Computed values

Q: What does r2SCAN+rVV10 give for MoO2(NO3)2 (molybdenyl nitrate) (space group P21/c)?
A: The elastic constant (C11) is 28.6 GPa, the elastic constant (C12) is 4.7 GPa, the elastic constant (C13) is 9.2 GPa, the elastic constant (C22) is 24.7 GPa, the elastic constant (C23) is 5.4 GPa and the elastic constant (C33) is 19.9 GPa.